{"formula": "2H-aluminum nitride", "case": "Y–Si defect pair (Y(Al)–Si(Al)), charge 0, spin 1/2, about C1 symmetry, nucleus: Al with 4 N at 1.88 to 1.90 Å, 3.12 Å from the atom with the most spin", "xc": "r2SCAN on HSE06 geometries", "²⁷Al quadrupolar coupling constant [MHz]": -2.23, "N↑ − N↓ in the atom's Voronoi cell [electrons]": 0.018}